{"formula": "RaPdF6", "sg": "R-3m", "xc": "GGA-PBEsol", "formation energy from the elements [eV/atom]": -2.36}
{"formula": "SrCu2SiS4", "sg": "I-42m", "xc": "PBEsol+D3(BJ)+U", "orientationally averaged electronic relative permittivity εr,∞": 6.551, "directionally averaged long-wavelength refractive index": 2.559}
{"formula": "TaMo8", "sg": "I4/mmm", "case": "+0.75% shear strain between [001] and [100]", "xc": "r²SCAN", "calculated E_gap [eV]": 0.00}
{"formula": "Hf3Te2", "sg": "I4/mmm", "case": "+4.5% uniaxial strain along [100], other dimensions held", "xc": "GGA-PBEsol", "calculated E_gap [eV]": 0.00}
{"formula": "Cu3Rh2Pt", "sg": "P3m1", "xc": "mBEEF", "formation energy from the elements [eV/atom]": 0.02}
{"formula": "Hf2SnC MAX phase", "sg": "P63/mmc", "xc": "r²SCAN", "N(E) within ~0.2 eV of EF [states/eV per atom]": 0.350}
{"formula": "Cd6Se3STe2", "sg": "C2", "xc": "BEEF-vdW", "calculated E_gap [eV]": 0.42}
{"formula": "Sr2HfSe4", "sg": "I4/mmm", "case": "on the lattice of Ba2HfSe4", "xc": "HSE12", "calculated E_gap [eV]": 1.35}